Within DFT-r2SCAN, Ga2 Hg1 Se2 Te2 [C2] is found to have a hole mass (harmonic mean over directions) of 0.237 m_e.
Within DFT-r2SCAN, Ca2 Si3 [Immm] is found to have a phonon-limited resistivity at 300 K of 28.4 μΩ cm.
Li2InGaSe4 [I-4] (at 6 GPa) was studied in DFT-HSE06, where its calculated band gap equals 3.21 eV.
Ir7 Mo1 [Fm-3m] was studied in SevenNet-0 (machine-learned potential) (remark: without LO-TO splitting), where its top optical phonon equals 115 cm-1.
C4 Hf1 Mo2 V1 [I4/mmm] was studied in DFT-PBEsol (remark: without LO-TO splitting), where its top optical phonon equals 713 cm-1.
Within rev-vdW-DF2, Na2 Se4 Ta1 Tl1 [I-42m] is found to have a mean electron mass of 1.05 m_e.
Within HSE06+D3(BJ), S2 Zr1 [R-3m] is found to have a lowest optical phonon at the zone centre (negative if imaginary) of 26.42 cm⁻¹.
Within DFT-r2SCAN, ordered AuAlS0.5Se1.5 [C2] is found to have a static permittivity of 9.7.
Fe1 Mn3 Ti2 [R-3m] was studied in SevenNet-0 (machine-learned potential), where its bulk modulus equals 168 GPa.
Within DFT-HSE06, Ti2 V1 W1 [Fm-3m] is found to have a lowest optical phonon at the zone centre (negative if imaginary) of 152.6 cm⁻¹.
Within DFT-r2SCAN, Be1 P4 Si1 Sn1 Zn1 [I-4] (remark: without LO-TO splitting) is found to have a top optical phonon of 531 cm-1.
Within DFT-PBEsol, BaSrAu4Ag2Zn4 [C2/m] is found to have a density of states within about 0.4 eV of the Fermi level of 0.358 states/eV per atom, a shear modulus (Hill average) of 26.10 GPa, a Young's modulus (Hill average) of 69.76 GPa, a highest zone-centre vibration of the computed cell of 183.4 cm⁻¹, an energy of mixing from SrAu2AgZn2 and BaAu2AgZn2 in the P-3m1 structure of 3.848 meV/atom and a Poisson's ratio (Hill average) of 0.336.